DFT results

Crystal	Symmetry	Functional	Remark	Seebeck coeff. (intrinsic, 3rd most conductive direction, 300 K) [uV/K]	Seebeck coeff. (intrinsic, 3rd most conductive direction, 600 K) [uV/K]	Seebeck coeff. (intrinsic, 3rd most conductive direction, 900 K) [uV/K]
Cu2HgSiTe2S2	C2	r²SCAN + SOC	The undoped crystal's own electrons and holes change the coefficient by 10 μV/K or more up to 10¹⁸ per cm³ at 600 K and up to 10¹⁹ at 900 K, and the second set's often at heavier doping and lower temperature too. Those values, of which some even have their sign reversed, hang on the gap, and on giving electrons and holes the same relaxation time. r2SCAN usually makes a gap too narrow. HSE06 gives these bands a gap of 0.96 eV	-584	-316	-160